DFT results

ordered Sn0.5Si4.5C (No. 8), H_i^{0}, 36-atom supercell, referenced to the pure elements / DFT (PBEsol) / defect formation enthalpy ΔHf 0.11 eV
Sc2YInO6 (R3) / DFT (PBEsol) / E_f -3.09 eV per atom
Hf3ZrN4Cl4 (No. 8), 2D form, 2-layer / PBE+D3(BJ) / electron affinity (EA) 4.42 eV
NbP (No. 109), (110) surface plane, 7.1 Å thick film / DFT (PBE) / specific surface energy 2.18 J/m²
HfTiN2 (Pmmn), (010) surface, 4.4 Å film / DFT (r2SCAN) / E_vac − EF 2.69 eV
ordered W0.8Mo0.2 (No. 12), (100) surface plane, 12.9 Å thick film / DFT-LDA / E_vac − EF 4.13 eV
Sr2HfTiO6 (No. 87) / DFT (PBEsol) (remark: doubtful) / conduction-band effective mass 0.77 m_0
Li2MgAg4Zn (R-3m), neutral Mg-on-Li antisite, 32-atom cell / DFT (PBE) / electronic density of states near the Fermi level (within about 0.4 eV) 0.292 states/eV per atom
ordered GaTe0.75S0.25 (No. 8) / r²SCAN+D3(BJ) (remark: doubtful) / conduction-band effective mass 0.25 m_0
ordered Mg0.5Zn0.5Br2 (No. 12), 2D form, layer number N = 1 / HSE06@PBE / calculated band gap 4.72 eV
ordered Si0.5Ge0.5 (No. 156), (11-20) surface plane, 7.9-Å-thick slab passivated with hydrogen / TPSS / IP 4.67 eV
In6Se5S (No. 8) / PBE+D3(BJ) / calculated lowest direct band-gap energy E_dir 0.405 eV
PdZn, (101) film, about 9 Å thick, with Au for the outermost Zn / DFT (PBEsol) / electronic density of states near the Fermi level (within about 0.2 eV) 0.316 states/eV per atom
ThCu2Ge2 (I4/mmm) / DFT (PBEsol) / electronic density of states near the Fermi level (within about 0.2 eV) 0.367 states/eV per atom
ordered Ta0.5Nb0.5P (No. 25), S_P (next to 2 Nb and 4 Ta), x_S = 25% / WC (remark: doubtful: the average over energy may be far from the value at the Fermi level itself, and can even change the other way) / electronic density of states near the Fermi level (within about 0.4 eV) 0.295 states/eV per atom
Hf3ZrSe8 (P2/m) / PBE+D3(BJ) / E_f -1.34 eV per atom